{"compound": "HfPd", "space_group": "Cmcm", "system": "(0 1 0) face", "method": "DFT (r2SCAN)", "surface energy [J/m²]": 1.72}
{"compound": "SrCo₂Al₉", "space_group": "P6/mmm", "system": "(11-21) face, spin polarization neglected", "method": "DFT (r2SCAN)", "surface energy [J/m²]": 1.48}
{"compound": "Ag₂GeTeSe₂", "space_group": "Imm2", "system": "(0 1 0) face", "method": "r2SCAN+rVV10", "surface energy [J/m²]": 0.34}
{"compound": "CuHg2AlSe4", "space_group": "I-4", "system": "(102) surface", "method": "DFT (r2SCAN)", "surface energy [J/m²]": 0.34}
{"compound": "TaSi₁₅B₈P₈", "space_group": "C2", "system": "(1 1 1) face", "method": "DFT (r2SCAN)", "remark": "perhaps lowered by a distortion", "surface energy [J/m²]": 1.47}
{"compound": "ZnBe₃Te₄", "space_group": "P-43m", "system": "(3 3 1) face", "method": "DFT (r2SCAN)", "surface energy [J/m²]": 0.53}
{"compound": "Na₂CuF₄", "space_group": "P2₁/c", "system": "(1 0 -2) face", "method": "r2SCAN+U+rVV10", "surface energy [J/m²]": 0.43}
{"compound": "Sc3SiN2", "space_group": "P63/mmc", "system": "(10-10) surface", "method": "DFT (r2SCAN)", "surface energy [J/m²]": 1.38}
{"compound": "Cs₁₆Hg₇CdI₈Br₂₄", "space_group": "Cm", "system": "(0 0 1) face", "method": "DFT (r2SCAN)", "surface energy [J/m²]": 0.07}
{"compound": "Nb3Ga", "space_group": "P42/n", "system": "(130) surface", "method": "DFT (r2SCAN)", "surface energy [J/m²]": 2.20}
{"compound": "Mn₁₆TiSi₁₅O₄₈", "space_group": "P1", "system": "(1 0 -1) face", "method": "r2SCAN+U", "surface energy [J/m²]": 0.89}
{"compound": "PbBi₃O₇", "space_group": "C222₁", "system": "(1 1 0) face", "method": "DFT (r2SCAN)", "remark": "perhaps lowered by a distortion", "surface energy [J/m²]": 0.39}
{"compound": "Fe₅Ni₂", "space_group": "I4/mmm", "system": "(1 0 3) face", "method": "DFT (r2SCAN)", "surface energy [J/m²]": 2.57}
{"compound": "Cs₁₆PbHg₇I₈Br₂₄", "space_group": "Cm", "system": "(1 0 0) face", "method": "DFT (r2SCAN)", "surface energy [J/m²]": 0.09}
{"compound": "Ti₂Zn₅Ge", "space_group": "Pbam", "system": "(1 2 0) face", "method": "DFT (r2SCAN)", "surface energy [J/m²]": 1.72}
{"compound": "Ta₅Sn₄", "space_group": "I4/m", "system": "(1 1 0) face", "method": "DFT (r2SCAN)", "surface energy [J/m²]": 0.54}
{"compound": "P₄Se₄", "space_group": "P2₁/c", "system": "(1 1 0) face", "method": "r2SCAN+rVV10", "surface energy [J/m²]": 0.19}
{"compound": "AgCuZnSnTe₄", "space_group": "I-4", "system": "(1 1 2) face", "method": "r2SCAN+rVV10", "surface energy [J/m²]": 0.47}
{"compound": "Ca₄Ta₆O₁₉", "space_group": "I23", "system": "(3 0 1) face", "method": "DFT (r2SCAN)", "surface energy [J/m²]": 1.05}
{"compound": "V2WMo", "space_group": "Fm-3m", "system": "(221) surface", "method": "DFT (r2SCAN)", "surface energy [J/m²]": 3.24}
{"compound": "Nb₃Mo₂Ru", "space_group": "P4/mmm", "system": "(1 1 3) face", "method": "DFT (r2SCAN)", "surface energy [J/m²]": 2.98}
{"compound": "Ti6Fe7Al16", "space_group": "Fm-3m", "system": "(110) surface", "method": "DFT (r2SCAN)", "surface energy [J/m²]": 1.85}
{"compound": "Heusler ScNi₂Al", "system": "(2 2 1) face, spin polarization neglected", "method": "DFT (r2SCAN)", "surface energy [J/m²]": 1.87}
{"compound": "LaCO", "space_group": "C2/m", "system": "(2 0 1) face", "method": "DFT (r2SCAN)", "surface energy [J/m²]": 0.63}
{"compound": "MnAuSn", "space_group": "F-43m", "system": "(1 1 0) face", "method": "DFT (r2SCAN)", "surface energy [J/m²]": 1.05}
{"compound": "Tb10In3Sb3", "space_group": "P-62m", "system": "(11-22) surface", "method": "r2SCAN+rVV10", "surface energy [J/m²]": 1.25}
{"compound": "GaSnTe", "space_group": "R-3m", "system": "(0001) face", "method": "r2SCAN+rVV10", "surface energy [J/m²]": 0.12}
{"compound": "Ca2Sb2S5", "space_group": "P21/c", "system": "(001) surface", "method": "r2SCAN+rVV10", "surface energy [J/m²]": 0.43}
{"compound": "Zr₁₁Os₄", "space_group": "Fm-3m", "system": "(3 1 1) face", "method": "DFT (r2SCAN)", "surface energy [J/m²]": 2.00}
{"compound": "Fe3Pd8", "space_group": "Cmmm", "system": "(010) surface", "method": "DFT (r2SCAN)", "surface energy [J/m²]": 1.83}
{"compound": "AgRhO₂", "space_group": "P6₃/mmc", "system": "(0001) face", "method": "r2SCAN+U+rVV10", "surface energy [J/m²]": 1.47}
{"compound": "spinel Dy₂CdS₄", "system": "(3 1 0) face", "method": "DFT (r2SCAN)", "surface energy [J/m²]": 0.75}